We ran rev-vdW-DF2 on BH2Br on W(110) and found that its shortest adsorbate-to-substrate B–W bond distance is 2.27 Å, its shortest adsorbate-to-substrate H–W bond distance is 1.97 Å, its shortest adsorbate-to-substrate Br–W bond distance is 2.69 Å, its r_max(B–H), adsorbate-internal bonds is 1.29 Å and its adsorbate B–Br bond length is 2.07 Å.